Ba₂CdGeO₅ (Pmm2)
functional: WC
remark: doubtful: it includes the strain energy of another functional's geometry
formation enthalpy: -1.88 eV per atom

Zn₂PBr (P6̄m2)
functional: rev-vdW-DF2
mass density: 3.601 g/cc
avg. NN distance rNN: 2.520 Å
unit-cell parameter a: 4.110 Å
cell parameter along the c axis: 22.85 Å
average first-shell bond length around the Zn site: 2.785 Å